ωB97M-V/SMD//B3LYP-D4 with no outer waters predicts that [Bi(C₆H₄O₂)(OH)(H₂O)₂] (solvent: water) (roughly square pyramidal, singlet, ligand bound by 2 phenolic O; ligand, in any protonation state: catecholate) has an IAO partial charge of Bi of 1.70 e, a q_IAO(cat) of -1.30 e, an IAO charge on the hydroxide ligand of -0.58 e, a mean net charge per inner-sphere water molecule in the intrinsic atomic orbital basis of 0.09 e and a most positive H atomic charge (IAO) of 0.424 e.